First-principles data

Crystal; Space group; Theory; Result
Sc2LaCu; P4mm, no. 99; r2SCAN; "density 5.003 g/cm³; mean distance to the nearest neighbour 2.977 Å; lattice constant a 3.405 Å; mean distance from the Sc site to its first shell of neighbours 3.274 Å"
Ra4TeSeF4; Cmmm, no. 65; HSE06; "density 7.035 g/cm³; mean distance to the nearest neighbour 2.920 Å; lattice constant a 6.235 Å; lattice constant b 14.41 Å; lattice constant c 6.236 Å; mean distance from Te to its 20 nearest neighbours 4.053 Å"